We ran DFT-PBEsol on W on Au's site at the 1/2⟨110⟩ edge dislocation in Au [Fm-3m] (dislocation with b = 1/2⟨110⟩ lying along ⟨112⟩ in the (111) slip plane, defect–image distance 10.0 Å along the line) and found that its shortest bond length of W at the dislocation core is 2.74 angstrom, its Löwdin atomic charge of W at the dislocation core is -0.20 e, its distance from the dislocation core center to the most stable site is 0.9 angstrom and its ΔV/V (Voronoi) of its most favorable site in the clean core is -1.0 %.

When W on Si's site at the Lomer edge dislocation in Si [Fd-3m] (Burgers vector 1/2⟨110⟩, line along ⟨110⟩, glide plane (001), core structure: 5/7 ring, one defect per 15.4 Å of line) is calculated with DFT (r2SCAN) (remark: the crystal between the cell's cores is strongly sheared), the W nearest-neighbour distance at the dislocation core (q = 0) is 2.45 angstrom, the Loewdin partial charge of the tungsten atom at the dislocation core, for overall defect charge 0 is 0.32 e, the Hirshfeld-projected atomic moment of tungsten at the dislocation core for defect charge 0 is 1.19 μ_B, the lowest-energy site to core center distance (q = 0) is 6.1 angstrom and the Voronoi excess volume, before segregation, of its most favourable core site at charge 0 is -0.7 %.

We ran DFT (r2SCAN) on one excess W atom in hydrogenated a-SiN at 20 at.% H (for q = +4, averaged over cells with only the lowest-energy site of each counted) (remark: this method missed its lab check; the glass is a bond-switching model; the guest binds to a flaw of the glass in some cells) and found that its nearest-neighbor distance of W is 1.91 angstrom.